crystal, case, theory, remark, quadrupolar coupling C_Q(²H) [MHz], asymmetry η_Q of the quadrupole coupling tensor
InGaZnO4 quenched into the amorphous state at 3 K ps⁻¹, "H atom (neighbours Zn at 1.64 Å (which has 3 O), In at 2.06 Å (4 O); nearest O at 2.71 and 2.75 Å) at an O vacancy holding one H (charge +1; as H on metal; the missing O was bonded to 1 In, 1 Ga and 2 Zn; nearest metals Zn at 1.8 Å, In at 2.2 Å, Zn at 2.3 Å, Zn at 3.0 Å and Ga at 3.1 Å)", HSE06 on r²SCAN geometries, "such values missed their lab check, which had only other elements; a learned potential made the glass", 0.052, 0.52